DFT results

formula, symmetry, functional, lowest ω_opt(Γ) (< 0 if imaginary) [cm^-1]
NiAuSn, F-43m, SevenNet-0 (machine-learned potential), 58.92